trigonal TiOsAs (P31m, trigonal) by PBEsol => average volume per atom 14.9 Å³ per atom
orthorhombic KYTi2O6 (Amm2, orthorhombic), in the unit cell of KYHf2O6 by r2SCAN => electron band mass 2.93 m_0
rhombohedral Cd4SeTe3 (R3m, rhombohedral) by AM05 => average volume per atom 32.7 Å³ per atom
cubic Hg3P2 (Pn-3m, cubic) by LDA => lowest ω_opt(Γ) (< 0 if imaginary) -50.93 cm-1
cubic Ga4PN3 (P-43m, cubic) by GFN1-xTB (tight binding) => empirically predicted hardness HV 6.732 GPa, polycrystalline P-wave velocity 5.489 km s⁻¹, speed of sound (shear waves, polycrystal) 3.049 km s⁻¹, Debye temperature ΘD from the average sound velocity 407.9 K
tetragonal Pt2NBr (P-4m2, tetragonal) by PET-OMAD-S (machine-learned potential) => polycrystalline shear modulus in the Voigt-Reuss-Hill approximation 26.72 GPa, modulus of elasticity (Hill average) 74.69 GPa, elastic constant C11 167.8 GPa, elastic constant C12 60.36 GPa, elastic constant C13 117.8 GPa, elastic constant C33 237.5 GPa
Na2MgMn3O8 (R-3m) by HSEsol => magnetic moment per atom 0.64 μ_B/atom
trigonal YLuO3 (P3m1, trigonal), (11-20) in-plane biaxial strain of +1% by mBJ => calculated direct gap Eg,dir 6.187 eV